Crystal  Space group  Theory  Magnetic moment [Bohr magnetons per atom]
Ti3VO8  Cm  HSE  0.08